Computed values

## ZrNbO4 [R-3m]
DFT-PBEsol results
average volume per atom: 10.4 Å3/atom

## ordered Si0.75Ge0.25O2 [C2/m]
PBE+rVV10L results
average volume per atom: 8.4 Å3/atom

## La2NiCdSb4 [P-4m2]
PET-OMat-S (machine-learned potential) results
average volume per atom: 26.2 Å3/atom

## K2SnF4 [I4/mmm]
MACE-MPA-0 (machine-learned potential) results
average volume per atom: 22.2 Å3/atom